First-principles data

| crystal | symmetry | case | theory | result | observed |
|---|---|---|---|---|---|
| molybdomenite (lead selenite) | - | +1.6% biaxial strain in the (001) plane | LDA | computed band gap Eg 2.6 eV | unstrained PbSeO3 (P21/m): band gap = 3.17 eV |
| Sr2CdMoS6 | I4/m | - | LDA | magnetic moment 0.0 μB per atom | - |
| tetragonal trisodium phosphate | I-42m | on the lattice of Na3VO4 | LDA | conduction-band effective mass 0.48 m₀ | - |
| tetragonal FeKBr₄ | P4/mmm | - | PBEsol | magnetic moment 0.0 μB per atom | - |